Simulation summary

When GeSi<sub>3</sub> [P3m1] is calculated with PBE, the volume is 21.2 Å³ per atom.